Simulation summary

With PBE, we obtain for lautite (CuAsS) (+1% (001) biaxial strain) a D(E) averaged from about 0.4 eV below to about 0.4 eV above E<sub>F</sub> of 0.104 states/eV per atom, an E<sub>strain</sub> of 0.992 meV atom⁻¹ and an average in-plane stress (σ<sub>xx</sub> + σ<sub>yy</sub>)/2 (tensile > 0) of 0.826 GPa.
With PBE, we obtain for TiTaSi<sub>4</sub> (C2/m, monoclinic) (+1% (001) biaxial strain) a D(E) averaged from about 0.4 eV below to about 0.4 eV above E<sub>F</sub> of 0.415 states/eV per atom.
With PBEsol, we obtain for Mo<sub>6</sub>C<sub>5</sub> (C2/m, monoclinic) (+2% [100] uniaxial strain) a D(E) averaged from about 0.4 eV below to about 0.4 eV above E<sub>F</sub> of 0.593 states/eV per atom, an E<sub>strain</sub> of 4.023 meV atom⁻¹ and a tension-positive uniaxial stress of 6.075 GPa.
With r2SCAN+rVV10, we obtain for SnCdSSe (P4/mmm, tetragonal) a D(E) averaged from about 0.4 eV below to about 0.4 eV above E<sub>F</sub> of 0.145 states/eV per atom.
With PBE, we obtain for ordered W<sub>0.5</sub>Mo<sub>0.5</sub>Al<sub>5</sub> (P312, trigonal) (pressure: 8 GPa) a D(E) averaged from about 0.4 eV below to about 0.4 eV above E<sub>F</sub> of 0.171 states/eV per atom.
With PBEsol, we obtain for Hf<sub>4</sub>ZrTa<sub>5</sub>Si<sub>6</sub> (P3, trigonal) (+3.6% (0001) biaxial strain) a D(E) averaged from about 0.4 eV below to about 0.4 eV above E<sub>F</sub> of 0.637 states/eV per atom, an E<sub>strain</sub> of 52.20 meV atom⁻¹ and an average in-plane stress (σ<sub>xx</sub> + σ<sub>yy</sub>)/2 (tensile > 0) of 12.90 GPa.
With r2SCAN, we obtain for Ta<sub>3</sub>V<sub>3</sub>B<sub>8</sub> (Cm, monoclinic) (-2.4% (001) biaxial strain) a D(E) averaged from about 0.4 eV below to about 0.4 eV above E<sub>F</sub> of 0.326 states/eV per atom, an E<sub>strain</sub> of 23.44 meV atom⁻¹ and an average in-plane stress (σ<sub>xx</sub> + σ<sub>yy</sub>)/2 (tensile > 0) of -16.88 GPa.
With revPBE, we obtain for Ta<sub>3</sub>Mo<sub>2</sub>CrN<sub>6</sub> (P3m1, trigonal) a D(E) averaged from about 0.4 eV below to about 0.4 eV above E<sub>F</sub> of 0.438 states/eV per atom.
With PBE+rVV10L, we obtain for ordered Ta<sub>0.5</sub>Nb<sub>0.5</sub>N (P-6, hexagonal) (uniaxial ε_[0001] = +3%, ε<sub>⊥</sub> = 0) a D(E) averaged from about 0.4 eV below to about 0.4 eV above E<sub>F</sub> of 0.140 states/eV per atom.
Calculations on NiAs-type CrSb (P6<sub>3</sub>/mmc, hexagonal) ((10-10)-layered antiferromagnetic order) with PBEsol yield a D(E) averaged from about 0.4 eV below to about 0.4 eV above E<sub>F</sub> of 0.708 states/eV per atom and a largest atomic spin magnetic moment of 2.826 μ_B. When CrSb (B8_1 (NiAs type), P63/mmc) is measured, the ordered moment is 2.7 μB (for Cr, given as 2S, below Neel point, neutron diffraction).
With PBE, we obtain for Ta2NbN3 (P-6m2) a D(E) averaged from about 0.4 eV below to about 0.4 eV above E<sub>F</sub> of 0.082 states/eV per atom.
With PBEsol, we obtain for TaCoCu (Cmcm, orthorhombic) ([001]–[010] shear strain: +3%) a D(E) averaged from about 0.4 eV below to about 0.4 eV above E<sub>F</sub> of 1.193 states/eV per atom, a spin polarization ratio near the Fermi energy of -3.18 %, a largest atomic spin magnetic moment of 0.843 μ_B, an E<sub>strain</sub> of 2.855 meV atom⁻¹ and a shear stress of 2.405 GPa.